According to transition-state theory on optB88-vdW//r2SCAN+rVV10 (no better than guessing on published processes), the initial uptake of HfCl4 after the inhibitor 3-hexyne (100 Pa; a full layer wherever it stays) on bare Cu(111) vs. a-TiO2 (4.1 OH/nm²) (precursor at 10 Pa) (remark: r2SCAN+rVV10 missed its lab check on sticking probabilities; first steps on ideal surfaces, not a film's selectivity; one patch of a glass that a learned potential made; the limits are for a further step that takes 1 s or no time; this approach missed its lab check on selectivity; uptake on Cu(111) is rough; uptake on TiO2 is rough) has a minimum log10 ratio of the uptake rate on Cu(111) to that on TiO2 at 150 °C of -8.1, a minimum log10 ratio of the uptake rate on Cu(111) to that on TiO2 at 250 °C of -9.6, a minimum log10 ratio of the uptake rate on Cu(111) to that on TiO2 at 350 °C of -10.6, an upper limit of log10 of the uptake rate on Cu(111) over that on TiO2 at 150 °C of 0.0, an upper limit of log10 of the uptake rate on Cu(111) over that on TiO2 at 250 °C of 0.0 and an upper limit of log10 of the uptake rate on Cu(111) over that on TiO2 at 350 °C of 0.0.